Simulation summary

* AgTiTeO6 (C2/c), at a temperature of 300 K: r2SCAN median heat-carrier speed in the most thermally conductive direction 2.1 km s⁻¹, κ-weighted median phonon lifetime for transport along the most conductive direction 13 ps
* Sc4BCl6 (Pbam), at 600 K: r2SCAN median velocity of phonons carrying heat along the worst-conducting direction 1.6 km s⁻¹, median phonon lifetime (heat-carrying modes, minimum-κ direction) 9.5 ps
* SrP8N14 (Cmcm), at a temperature of 600 K: r2SCAN median velocity of phonons carrying heat along the worst-conducting direction 2.8 km s⁻¹, median phonon lifetime (heat-carrying modes, minimum-κ direction) 16 ps
* demicheleite-(Cl) (BiSCl) (Pnma), at a temperature of 300 K: r2SCAN+rVV10 median heat-carrier speed in the most thermally conductive direction 1.4 km s⁻¹, κ-weighted median phonon lifetime for transport along the most conductive direction 7.8 ps
* vivianite-type Ni3(PO4)2·8H2O, at a temperature of 300 K: r2SCAN+U+rVV10 median velocity of phonons carrying heat along the worst-conducting direction 1.8 km s⁻¹, median phonon lifetime (heat-carrying modes, minimum-κ direction) 13 ps
* KGa(SeO3)2 (Pnma), at a temperature of 300 K: r2SCAN median heat-carrier speed in the most thermally conductive direction 2.1 km s⁻¹, κ-weighted median phonon lifetime for transport along the most conductive direction 3.8 ps
* strontium niobium oxide (SrNb4O6) (P4/mmm), at a temperature of 300 K: r2SCAN median velocity of phonons carrying heat along the worst-conducting direction 2.5 km s⁻¹, median phonon lifetime (heat-carrying modes, minimum-κ direction) 9.6 ps
* barium yttrium sulfide (BaY2S4) (Pnma), at a temperature of 300 K: r2SCAN+rVV10 median velocity of phonons carrying heat along the worst-conducting direction 1.9 km s⁻¹, median phonon lifetime (heat-carrying modes, minimum-κ direction) 21 ps
* TeSe2 (C2), at a temperature of 600 K: r2SCAN+rVV10 median velocity of phonons carrying heat along the worst-conducting direction 0.98 km s⁻¹, median phonon lifetime (heat-carrying modes, minimum-κ direction) 4.5 ps
* SiSeS (Cmmm), at a temperature of 300 K: r2SCAN+rVV10 median velocity of phonons carrying heat along the worst-conducting direction 1.1 km s⁻¹, median phonon lifetime (heat-carrying modes, minimum-κ direction) 9.2 ps
* MnFeSi2O6 (C2/c), at 600 K: r2SCAN+U median velocity of phonons carrying heat along the worst-conducting direction 2.0 km s⁻¹, median phonon lifetime (heat-carrying modes, minimum-κ direction) 1.9 ps
* SnSiS3 (P21/c), at a temperature of 300 K: r2SCAN+rVV10 median velocity of phonons carrying heat along the worst-conducting direction 1.3 km s⁻¹, median phonon lifetime (heat-carrying modes, minimum-κ direction) 27 ps
* hafnium zirconium sulfide (Hf2ZrS6) (C2/m), at a temperature of 300 K: r2SCAN+rVV10 median velocity of phonons carrying heat along the worst-conducting direction 1.6 km s⁻¹, median phonon lifetime (heat-carrying modes, minimum-κ direction) 51 ps
* Ge2TeSe (Pm), at a temperature of 300 K: r2SCAN+rVV10 median heat-carrier speed in the most thermally conductive direction 1.5 km s⁻¹, κ-weighted median phonon lifetime for transport along the most conductive direction 5.8 ps
* YAuO3 (P21/m), at 600 K: r2SCAN median velocity of phonons carrying heat along the worst-conducting direction 1.5 km s⁻¹, median phonon lifetime (heat-carrying modes, minimum-κ direction) 6.4 ps
* barium vanadium sulfide (BaVS3) (Cc), at a temperature of 600 K: r2SCAN median heat-carrier speed in the most thermally conductive direction 1.5 km s⁻¹, κ-weighted median phonon lifetime for transport along the most conductive direction 0.77 ps
* AgNbS3 (Cmcm), at 300 K: r2SCAN median velocity of phonons carrying heat along the worst-conducting direction 1.6 km s⁻¹, median phonon lifetime (heat-carrying modes, minimum-κ direction) 8.8 ps
* 1T-HfS2 (P-3m1), at 600 K: r2SCAN+rVV10 median heat-carrier speed in the most thermally conductive direction 2.5 km s⁻¹, κ-weighted median phonon lifetime for transport along the most conductive direction 11 ps
* SrCu3O4 (Cmmm), at 300 K: r2SCAN median velocity of phonons carrying heat along the worst-conducting direction 1.9 km s⁻¹, median phonon lifetime (heat-carrying modes, minimum-κ direction) 9.1 ps
* PrOI (P4/nmm), at a temperature of 300 K: r2SCAN+rVV10 median heat-carrier speed in the most thermally conductive direction 1.7 km s⁻¹, κ-weighted median phonon lifetime for transport along the most conductive direction 14 ps
* NiTeO4 (Imma), at a temperature of 600 K: r2SCAN+U median heat-carrier speed in the most thermally conductive direction 3.7 km s⁻¹, κ-weighted median phonon lifetime for transport along the most conductive direction 6.8 ps
* KAl(CO3)2 (R-3), at 300 K: r2SCAN median velocity of phonons carrying heat along the worst-conducting direction 2.0 km s⁻¹, median phonon lifetime (heat-carrying modes, minimum-κ direction) 7.0 ps
* CrSbSe4 (C2/m), at 600 K: r2SCAN+rVV10 median heat-carrier speed in the most thermally conductive direction 2.1 km s⁻¹, κ-weighted median phonon lifetime for transport along the most conductive direction 10 ps
* La2NHTe (I-4m2), at a temperature of 600 K: r2SCAN median velocity of phonons carrying heat along the worst-conducting direction 1.5 km s⁻¹, median phonon lifetime (heat-carrying modes, minimum-κ direction) 7.3 ps
* Sm(OH)2Cl (Pnma), at a temperature of 300 K: r2SCAN median heat-carrier speed in the most thermally conductive direction 2.3 km s⁻¹, κ-weighted median phonon lifetime for transport along the most conductive direction 6.6 ps
* AgPt2Se3 (P-3m1), at 300 K: r2SCAN median velocity of phonons carrying heat along the worst-conducting direction 1.0 km s⁻¹, median phonon lifetime (heat-carrying modes, minimum-κ direction) 14 ps
* CsAuPSeS2 (C2/m), at a temperature of 300 K: r2SCAN+rVV10 median velocity of phonons carrying heat along the worst-conducting direction 1.0 km s⁻¹, median phonon lifetime (heat-carrying modes, minimum-κ direction) 11 ps
* HfGeS4 (Cmc21), at a temperature of 600 K: r2SCAN+rVV10 median heat-carrier speed in the most thermally conductive direction 2.2 km s⁻¹, κ-weighted median phonon lifetime for transport along the most conductive direction 8.9 ps
* Nd2Fe2O3Se2 (I4/mmm), at 300 K: r2SCAN median heat-carrier speed in the most thermally conductive direction 1.9 km s⁻¹, κ-weighted median phonon lifetime for transport along the most conductive direction 4.0 ps
* HgMoO4 (C2/c), at 600 K: r2SCAN median velocity of phonons carrying heat along the worst-conducting direction 1.2 km s⁻¹, median phonon lifetime (heat-carrying modes, minimum-κ direction) 5.0 ps
* calcium aluminum sulfide (CaAl2S4) (Cccm), at a temperature of 300 K: r2SCAN median heat-carrier speed in the most thermally conductive direction 2.6 km s⁻¹, κ-weighted median phonon lifetime for transport along the most conductive direction 3.0 ps
* nickel hafnium chloride (NiHfCl6) (P-31c), at a temperature of 300 K: r2SCAN+U+rVV10 median heat-carrier speed in the most thermally conductive direction 1.7 km s⁻¹, κ-weighted median phonon lifetime for transport along the most conductive direction 11 ps